Simulation summary

1. α-GaN, (Li_i + B_Ga) complex, Cs-symmetric defect, net charge +1: HSE06 at r2SCAN's lattice minimum Li-N bond distance at the defect site 1.863 Å, minimum B-N bond distance at the defect site 1.586 Å